Calculated properties

A Ga atom (bonded to 5 O at 1.83 to 2.10 Å) in amorphous InGaZnO4 generated with a cooling rate of 3 K/ps (pristine structure from quench run 7) was studied in HSE06 on r2SCAN geometries (remark: such values missed their lab check; a learned potential made the glass), where its NQCC C_Q for Ga-71 equals -7.4 MHz.
adsorbed Ru(c-CCH2CH2CHCHCH2CH2CH)(CO)3 on Ru(0001) was studied in r2SCAN+rVV10//rev-vdW-DF2 (remark: the same calculation in rev-vdW-DF2 missed its lab check; a ligand is bound by another atom than usual), where its formation energy (reference phases: Ru(s), CH4(g), H2O(g), H2(g)) equals 11.16 eV.